## triclinic TiNb$_2$O$_4$ (P$\bar{1}$, no. 2)
r2SCAN+U results
net magnetic moment μ: 0.07 μB per atom

## RhVS4 (C2221)
r2SCAN+rVV10 results
net magnetic moment μ: 0.00 μB per atom

## monoclinic RhZrSbSe$_5$ (C2/m, no. 12)
r2SCAN+rVV10 results
net magnetic moment μ: 0.00 μB per atom

## Re2Ru3Os2Ir5 (Amm2)
DFT-r2SCAN results
net magnetic moment μ: 0.00 μB per atom

## tetragonal La$_2$Mo$_2$N$_5$ (P4/mmm, no. 123)
DFT-r2SCAN results
net magnetic moment μ: 0.00 μB per atom

## hexagonal CoNi$_2$P (P6$_3$cm, no. 185)
r2SCAN+rVV10 results
net magnetic moment μ: 0.00 μB per atom

## triclinic V$_4$SiCO$_8$ (P$\bar{1}$, no. 2)
r2SCAN+U results
net magnetic moment μ: 0.14 μB per atom

## Ta3B (Pmmn)
DFT-r2SCAN results
net magnetic moment μ: 0.00 μB per atom

## orthorhombic Gd$_3$TiO$_6$ (Cmc2$_1$, no. 36)
r2SCAN+U results
remark: the magnetic order is undecided
net magnetic moment μ: 0.00 μB per atom

## orthorhombic GeSb$_2$O$_7$ (P2$_1$2$_1$2, no. 18)
r2SCAN+rVV10 results
net magnetic moment μ: 0.00 μB per atom

## orthorhombic HfAg$_3$ (Pmmn, no. 59)
DFT-r2SCAN results
net magnetic moment μ: 0.00 μB per atom

## BaWF8 (Cmcm)
DFT-r2SCAN results
net magnetic moment μ: 0.00 μB per atom